Cd1 In2 N4 Sn1 (I-42m); PET-OMat-S (machine-learned potential) (remark: without LO-TO splitting); highest-frequency Γ mode without LO–TO splitting: 594 1/cm
C1 Sc3 Zn1 (Pm-3m); GGA-PBEsol (remark: without LO-TO splitting); highest-frequency Γ mode without LO–TO splitting: 409 1/cm